Simulation summary

Q: What does HSE06 give for the (001) surface of TaV2Si6 (C222) (19.2 Å film) (remark: doubtful: it includes the strain energy of another functional's geometry)?
A: The surface formation energy is 2.45 J/m^2.

Task: estimate the rSCAN result for HgSnSe (#156) (remark: doubtful: the gap is so narrow that the bands may be inverted).
Answer: electron band mass 0.23 m₀

Q: What does HSE06 give for a cadmium dopant on a gallium site in MgGa2SiN4 (#121) (1 in 10)?
A: The computed largest eigenvalue gap in the neighborhood of the Fermi level is 3.259 eV, the total spin magnetic moment of the cell is 1 μ_B and the maximum spin magnetic moment on a single atom is 0.149 μ_B.

Q: What does HSE06 give for Sc2PtPd (#123)?
A: The mean density of states in a window of roughly ±0.4 eV centred on EF is 0.477 states/eV per atom.

Task: estimate the r²SCAN result for the (110) V8Ir surface (#139) (12.6 Å film).
Answer: mean density of states in a window of roughly ±0.2 eV centred on EF 1.060 states/eV per atom

Q: What does r²SCAN give for the (010) Hg2Zn3S4Se surface (#8) (3.9 Å film)?
A: The CBM depth below vacuum is 3.79 eV.

Task: estimate the HSE06 result for the (010) Sc3Ag2Ga4 surface (#12) (8.8 Å film).
Answer: mean density of states in a window of roughly ±0.2 eV centred on EF 0.303 states/eV per atom

Q: What does HSE12s give for ScCuSe2 (#12)?
A: The computed direct gap Eg,dir is 1.813 eV.